Calculated properties

| formula | space group | method | result |
|---|---|---|---|
| cubic B$_{6}$Ga$_{3}$Ni$_{20}$ | Fm$\bar{3}$m | DFT (r2SCAN) | imaginary part of the interband dielectric function at 0.5 eV 85; imaginary part of the interband dielectric function at 0.75 eV 92; imaginary part of the interband dielectric function at 1 eV 55; imaginary part of the interband dielectric function at 1.25 eV 31; imaginary part of the interband dielectric function at 1.5 eV 23; imaginary part of the interband dielectric function at 2 eV 18 |
| tetragonal CuLa$_{2}$Pd$_{4}$Zn$_{3}$ | P$\bar{4}$m2 | DFT (r2SCAN) | imaginary part of the interband dielectric function at 0.5 eV 72; imaginary part of the interband dielectric function at 0.75 eV 67; imaginary part of the interband dielectric function at 1 eV 42; imaginary part of the interband dielectric function at 1.25 eV 24; imaginary part of the interband dielectric function at 1.5 eV 20; imaginary part of the interband dielectric function at 2 eV 13 |
| Sr3Ag2Ga9 | Immm | DFT (r2SCAN) | imaginary part of the interband dielectric function at 3 eV 15; imaginary part of the interband dielectric function at 5 eV 4.5 |
| Ba4MnPa3O12 | Im-3m | DFT (r2SCAN) | imaginary part of the interband dielectric function at 3 eV 0.33; imaginary part of the interband dielectric function at 5 eV 1.2 |
| orthorhombic PtSe$_{3}$Y$_{4}$ | Cmmm | DFT (r2SCAN) | imaginary part of the interband dielectric function at 3 eV 4.1; imaginary part of the interband dielectric function at 5 eV 7.5 |
| tetragonal CLa$_{2}$SnY | P4/mmm | DFT (r2SCAN) | imaginary part of the interband dielectric function at 0.5 eV 6.2; imaginary part of the interband dielectric function at 0.75 eV 17; imaginary part of the interband dielectric function at 1 eV 24; imaginary part of the interband dielectric function at 1.25 eV 19; imaginary part of the interband dielectric function at 1.5 eV 13; imaginary part of the interband dielectric function at 2 eV 14 |
| hexagonal Al$_{12}$Cu$_{7}$Mg$_{2}$ | P$\bar{6}$ | DFT (r2SCAN) | imaginary part of the interband dielectric function at 0.5 eV 169; imaginary part of the interband dielectric function at 0.75 eV 86; imaginary part of the interband dielectric function at 1 eV 59; imaginary part of the interband dielectric function at 1.25 eV 48; imaginary part of the interband dielectric function at 1.5 eV 49; imaginary part of the interband dielectric function at 2 eV 29 |
| orthorhombic Al$_{2}$InY$_{2}$ | Cmmm | DFT (r2SCAN) | imaginary part of the interband dielectric function at 0.5 eV 39; imaginary part of the interband dielectric function at 0.75 eV 21; imaginary part of the interband dielectric function at 1 eV 17; imaginary part of the interband dielectric function at 1.25 eV 22; imaginary part of the interband dielectric function at 1.5 eV 24; imaginary part of the interband dielectric function at 2 eV 23 |
| hexagonal AsRhSc | P$\bar{6}$2m | DFT (r2SCAN) | imaginary part of the interband dielectric function at 3 eV 17; imaginary part of the interband dielectric function at 5 eV 8.5 |
| MgPd6Si4 | P-6m2 | DFT (r2SCAN) | imaginary part of the interband dielectric function at 0.5 eV 49; imaginary part of the interband dielectric function at 0.75 eV 40; imaginary part of the interband dielectric function at 1 eV 37; imaginary part of the interband dielectric function at 1.25 eV 34; imaginary part of the interband dielectric function at 1.5 eV 24; imaginary part of the interband dielectric function at 2 eV 14 |
| orthorhombic BePtSi | Pnma | DFT (r2SCAN) | imaginary part of the interband dielectric function at 0.5 eV 15; imaginary part of the interband dielectric function at 0.75 eV 14; imaginary part of the interband dielectric function at 1 eV 17; imaginary part of the interband dielectric function at 1.25 eV 17; imaginary part of the interband dielectric function at 1.5 eV 20; imaginary part of the interband dielectric function at 2 eV 16 |
| tetragonal Mg$_{4}$Sc$_{5}$Ti | P4/mmm | DFT (r2SCAN) | imaginary part of the interband dielectric function at 0.5 eV 62; imaginary part of the interband dielectric function at 0.75 eV 44; imaginary part of the interband dielectric function at 1 eV 36; imaginary part of the interband dielectric function at 1.25 eV 26; imaginary part of the interband dielectric function at 1.5 eV 19; imaginary part of the interband dielectric function at 2 eV 14 |
| tetragonal Ag$_{2}$In$_{2}$La | I4/mmm | DFT (r2SCAN) | imaginary part of the interband dielectric function at 0.5 eV 35; imaginary part of the interband dielectric function at 0.75 eV 37; imaginary part of the interband dielectric function at 1 eV 33; imaginary part of the interband dielectric function at 1.25 eV 15; imaginary part of the interband dielectric function at 1.5 eV 19; imaginary part of the interband dielectric function at 2 eV 11 |
| cubic CrFeNbV | F$\bar{4}$3m | DFT (r2SCAN) | imaginary part of the interband dielectric function at 0.5 eV 66; imaginary part of the interband dielectric function at 0.75 eV 43; imaginary part of the interband dielectric function at 1 eV 48; imaginary part of the interband dielectric function at 1.25 eV 43; imaginary part of the interband dielectric function at 1.5 eV 30; imaginary part of the interband dielectric function at 2 eV 26 |
| trigonal GaLa$_{2}$Ni$_{4}$Si | P$\bar{3}$m1 | DFT (r2SCAN) | imaginary part of the interband dielectric function at 3 eV 11; imaginary part of the interband dielectric function at 5 eV 7.5 |
| tetragonal Hg$_{2}$InLi$_{2}$ | P4/mbm | DFT (r2SCAN) | imaginary part of the interband dielectric function at 0.5 eV 136; imaginary part of the interband dielectric function at 0.75 eV 62; imaginary part of the interband dielectric function at 1 eV 42; imaginary part of the interband dielectric function at 1.25 eV 34; imaginary part of the interband dielectric function at 1.5 eV 22; imaginary part of the interband dielectric function at 2 eV 11 |
| Ag5SiS4 | Pmmn | DFT (r2SCAN) | imaginary part of the interband dielectric function at 0.5 eV 0.60; imaginary part of the interband dielectric function at 0.75 eV 0.03; imaginary part of the interband dielectric function at 1 eV 0.27; imaginary part of the interband dielectric function at 1.25 eV 0.75; imaginary part of the interband dielectric function at 1.5 eV 3.2; imaginary part of the interband dielectric function at 2 eV 3.7 |
| monoclinic GaIn$_{5}$Mg$_{6}$ | C2/m | DFT (r2SCAN) | imaginary part of the interband dielectric function at 3 eV 8.0; imaginary part of the interband dielectric function at 5 eV 1.3 |
| tetragonal B$_{18}$Ca$_{2}$Sr | P4/mmm | DFT (r2SCAN) | imaginary part of the interband dielectric function at 0.5 eV 0.00; imaginary part of the interband dielectric function at 0.75 eV 0.00; imaginary part of the interband dielectric function at 1 eV 0.01; imaginary part of the interband dielectric function at 1.25 eV 0.02; imaginary part of the interband dielectric function at 1.5 eV 0.03; imaginary part of the interband dielectric function at 2 eV 0.15 |
| Pt8Ge | I4/mmm | DFT (r2SCAN) | imaginary part of the interband dielectric function at 3 eV 14; imaginary part of the interband dielectric function at 5 eV 6.1 |
| monoclinic AgAlBa$_{2}$Zn$_{6}$ | C2/m | DFT (r2SCAN) | imaginary part of the interband dielectric function at 0.5 eV 80; imaginary part of the interband dielectric function at 0.75 eV 55; imaginary part of the interband dielectric function at 1 eV 46; imaginary part of the interband dielectric function at 1.25 eV 36; imaginary part of the interband dielectric function at 1.5 eV 31; imaginary part of the interband dielectric function at 2 eV 16 |
| hexagonal Bi$_{2}$Nb$_{3}$S$_{6}$ | P6$_{3}$/mcm | DFT (r2SCAN) | imaginary part of the interband dielectric function at 0.5 eV 2.4; imaginary part of the interband dielectric function at 0.75 eV 5.5; imaginary part of the interband dielectric function at 1 eV 4.7; imaginary part of the interband dielectric function at 1.25 eV 8.2; imaginary part of the interband dielectric function at 1.5 eV 10; imaginary part of the interband dielectric function at 2 eV 11 |
| Y3AuAl3Ge2 | P-62m | DFT (r2SCAN) | imaginary part of the interband dielectric function at 0.5 eV 42; imaginary part of the interband dielectric function at 0.75 eV 22; imaginary part of the interband dielectric function at 1 eV 27; imaginary part of the interband dielectric function at 1.25 eV 35; imaginary part of the interband dielectric function at 1.5 eV 25; imaginary part of the interband dielectric function at 2 eV 20 |
| monoclinic Nb$_{2}$PdS$_{6}$ | C2/m | r2SCAN+rVV10 | imaginary part of the interband dielectric function at 3 eV 11; imaginary part of the interband dielectric function at 5 eV 12 |
| TaPt8Ga2 | C2/m | DFT (r2SCAN) | imaginary part of the interband dielectric function at 3 eV 20; imaginary part of the interband dielectric function at 5 eV 8.2 |
| tetragonal AlCSc$_{2}$Sn | P4/mmm | DFT (r2SCAN) | imaginary part of the interband dielectric function at 3 eV 17; imaginary part of the interband dielectric function at 5 eV 8.4 |
| hexagonal AlHf$_{4}$N$_{2}$S | P$\bar{6}$m2 | DFT (r2SCAN) | imaginary part of the interband dielectric function at 3 eV 14; imaginary part of the interband dielectric function at 5 eV 6.7 |
| Pt2 Si1 Tb1 | Pnma | DFT (r2SCAN) | imaginary part of the interband dielectric function at 3 eV 13; imaginary part of the interband dielectric function at 5 eV 8.4 |
| tetragonal Cu$_{2}$PdZn$_{4}$ | I4/mmm | DFT (r2SCAN) | imaginary part of the interband dielectric function at 0.5 eV 91; imaginary part of the interband dielectric function at 0.75 eV 56; imaginary part of the interband dielectric function at 1 eV 32; imaginary part of the interband dielectric function at 1.25 eV 28; imaginary part of the interband dielectric function at 1.5 eV 13; imaginary part of the interband dielectric function at 2 eV 5.1 |
| tetragonal As$_{3}$In$_{4}$Te | I$\bar{4}$2m | r2SCAN+rVV10 | imaginary part of the interband dielectric function at 0.5 eV 5.1; imaginary part of the interband dielectric function at 0.75 eV 2.7; imaginary part of the interband dielectric function at 1 eV 0.99; imaginary part of the interband dielectric function at 1.25 eV 0.41; imaginary part of the interband dielectric function at 1.5 eV 0.32; imaginary part of the interband dielectric function at 2 eV 0.41 |
| orthorhombic AsTi$_{2}$Zr | Cmcm | DFT (r2SCAN) | imaginary part of the interband dielectric function at 0.5 eV 36; imaginary part of the interband dielectric function at 0.75 eV 39; imaginary part of the interband dielectric function at 1 eV 35; imaginary part of the interband dielectric function at 1.25 eV 29; imaginary part of the interband dielectric function at 1.5 eV 26; imaginary part of the interband dielectric function at 2 eV 18 |
| BaCoAl6 | P4/mmm | DFT (r2SCAN) | imaginary part of the interband dielectric function at 0.5 eV 67; imaginary part of the interband dielectric function at 0.75 eV 47; imaginary part of the interband dielectric function at 1 eV 29; imaginary part of the interband dielectric function at 1.25 eV 15; imaginary part of the interband dielectric function at 1.5 eV 11; imaginary part of the interband dielectric function at 2 eV 21 |